First-principles data

Q: What does rSCAN give for a (010)-oriented C54 titanium digermanide surface (10.7 Å slab)?
A: The average DOS within approximately ±0.2 eV of the Fermi level is 0.474 states/eV per atom.

Q: What does PBEsol give for a (110) slab of gallium monoarsenide (thickness t ≈ 8 Å)?
A: The electron affinity (EA) is 4.04 eV.